Crystal  System  Method  Remark  Result
non-crystalline Ta2O5 with 4.7 surface OH groups per square nanometer  MoOF4 adsorbed, lateral cell area: 1.27 nm²  r²SCAN+rVV10  includes a surface proton's move; one patch of a glass that a learned potential made; the slab has a lower form  change in the cell's dipole moment on adsorption (positive if its positive end points outward) -1.03 e Å; zero-point correction to the adsorption energy 0.04 eV; harmonic entropy of adsorption (250 °C, 1 bar) -196 J/(mol K)
CH2NH adsorbed on Si-terminated MnP-type RhSi(011) (axes b < a < c)  -  detailed balance with unit sticking on r²SCAN+rVV10//rev-vdW-DF2  the same calculation in rev-vdW-DF2 missed its lab check on binding energies  log10 of the desorption rate constant in s⁻¹ (200 °C) 0.8; log10 of the desorption rate constant in s⁻¹ (300 °C) 3.7; log10 of the desorption rate constant in s⁻¹ (400 °C) 5.8
non-crystalline HfO2 with 6.7 surface OH groups per square nanometer  reaction C5H7O2* + H2 → Hacac + H* at a full inhibitor layer of acetylacetone (enol) (bound by Hacac + OH* → C5H7O2* + H2O; 3.3 per nm²), lateral cell area: 1.19 nm²  optB88-vdW//r²SCAN+rVV10  r2SCAN+rVV10 missed its lab check on layers' densities and losses; one patch of a glass that a learned potential made  reaction energy (from the separated reactants to the separated products) 2.56 eV
the reaction CHCC* → CHC* + C* on Si-terminated PtSi(011) (axes b < a < c)  -  rev-vdW-DF2  not checked against measurements  reaction energy (each species adsorbed separately) 1.38 eV
the reaction SiHCH3* → CH3* + SiH* on Si-terminated IrSi(011) (axes b < a < c)  -  rev-vdW-DF2  -  C-Si distance in the transition state (breaking bond) 2.18 Å; magnitude of the transition state's imaginary frequency (rigid slab) 207 cm-1; net Bader charge on the adsorbate in the transition state 0.54 e; zero-point correction to the forward barrier -0.05 eV
gas-phase dissociative ionization e⁻ + InMe(iPr) → InMe + iPr⁺ + 2 e⁻  -  r²SCAN-D4//ωB97X-D3(BJ)  not checked against measurements  thermochemical threshold energy at 0 K 8.09 eV
clean (110) surface of RuAl  Ta atom (in C8H24N4Ta; bonded to 4 N, and to 2 Ru and 2 Al of the surface) of reacted Ta(NMe2)5 (split into C8H24N4Ta (on Al and Ru), C2H5N (on Al and Ru) and H (on Ru)), θ = 1.00 nm⁻²  RPBE ΔSCF on r²SCAN+rVV10 geometries  its lab check passed, but had no case like this; its calibration, in a metal, may not carry over; other products may be lower; less sure for a transition metal in a compound  core-level Ta 4f7/2 binding energy (from the Fermi level, calibrated to one measured line) 23.73 eV
B–Ca pair (neutral atoms, isolated)  lowest electronic state found, classical scattering, repulsive part of the potential, vs. center-of-mass energy  scalar-relativistic ωB97M-V  not checked against measurements  momentum-transfer cross section (at 100 eV) 2.00 Å²; momentum-transfer cross section (at 300 eV) 1.04 Å²; momentum-transfer cross section (at 1000 eV) 0.410 Å²; momentum-transfer cross section (at 3000 eV) 0.155 Å²